When VOF (P21/c) is calculated with HSE06, the calculated Eg (direct) is 3.93 eV.

When InMgF₅ (C2/c) is calculated with r2SCAN, the K0 is 94 GPa.

When CaAl2Ge2O8 (P-3) is calculated with r2SCAN, the elastic constant C11 is 181 GPa, the elastic constant C12 is 85.9 GPa, the elastic constant C13 is 55.5 GPa, the elastic constant C33 is 157 GPa, the elastic constant C44 is 32.5 GPa and the elastic constant C14 is 1.2 GPa.

When Ta6NiRh (Pm-3) is calculated with r2SCAN, the unscreened plasma energy of the conduction electrons is 2.91 eV, the lowest bulk plasmon energy is 21.30 eV, the Q_LSP (−ε′/ε″) at 633 nm is 0.13, the solar absorptance at zero transmittance is 33 %, the T_lum (film thickness 10 nm) is 11 % and the mean ε2 over 800–2500 nm (interband only, no Drude term) is 63.

We ran r2SCAN on Mn₁₅Cr₂Zr₂ (Cm) and found that its largest spin magnetic moment in an atom-centered sphere is 3.61 μ_B.

When AuPd₂Zr (Pmmn) is calculated with r2SCAN, the mean ε2 over 800–2500 nm (interband only, no Drude term) is 19.

When AgK₂Fr₃Sb₂ (R3̄m) is calculated with r²SCAN+rVV10, the V/N is 41.8 Å³/atom.

When In₁₀PtS₁₀ (Pbam) is calculated with HSE06, the calculated Eg (direct) is 0.35 eV, the calculated Eg (with SOC) is 0.33 eV and the calculated direct band gap with SOC is 0.33 eV.